tetragonal MnTiH (space group P4/nmm) (element: Mn, hole: whole) was studied in r²SCAN, with a whole hole (remark: may be 1 to 2 eV off in a magnet with no gap), where its Mn K-edge energy at the first inflection point (full core hole) equals 6543.2 eV, its position of the lowest-energy peak in the manganese K-edge X-ray absorption spectrum calculated with a full 1s core hole equals 6544.2 eV and its position of the most intense feature in the manganese K-edge spectrum calculated with a full 1s hole equals 6560.1 eV.